Simulation summary

At the optB88-vdW//rev-vdW-DF2 level, cyclo[CH(O)CHCHCHCH]* → cyclo[CCH(O)CHCHCH]* + H* on Ru(10-15) (remark: the same calculation in rev-vdW-DF2 missed its lab check) shows an activation barrier from the adsorbed reactant of 0.68 eV.
At the B2GP-PLYP-D3(BJ)//ωB97X-D3(BJ) level, the gas-phase dissociative ionization e⁻ + ZnCl(hfac) → ZnCl⁺ + hfac + 2 e⁻ (hfac: hexafluoroacetylacetonato) (remark: not checked against measurements) shows a thermochemical threshold energy at 0 K of 13.36 eV.
At the scalar-relativistic r2SCAN level, an isolated pair of neutral Kr and Rb atoms (lowest electronic state found, positive if the Rb end is positive) shows a dipole moment (3.5 Å apart) of -1.66 D and a dipole moment (3.75 Å apart) of -1.40 D.
According to harmonic transition-state theory on rev-vdW-DF2, the elementary step SiHCl₂* + * → SiCl₂* + H* on NiSi₂(111) with Si termination (remark: this method missed its lab check on barriers) has a log10 of the forward rate constant in s⁻¹ (200 °C) of 3.8, a log10 of the forward rate constant in s⁻¹ (300 °C) of 5.4, a log10 of the forward rate constant in s⁻¹ (400 °C) of 6.4 and a log10 of the backward rate constant in s⁻¹ (300 °C, per site at unit coverages) of 6.8.